Computed values

(110)-oriented tetragonal Hf5CN4 surface in I4/m, 20.4 Å thick / vdW-DF-cx (remark: doubtful: it includes the strain energy of another functional's geometry) / E_surf: 2.6 J/m²
monoclinic W3MoS4Te4 in Pm, Br(S) center (site 2 of 4), substitution level 1/8 / r2SCAN+D3(BJ) / DOS near E_F (about ±0.4 eV): 0.263 states/eV per atom
NaMnP in P4/nmm, (100) surface, 5.6 Å film / GGA-PBE / WF: 3.2 eV
(11-20)-oriented trigonal InAl3N4 surface in P3m1, 4.8 Å thick / r²SCAN / computed energy band gap: 1.4 eV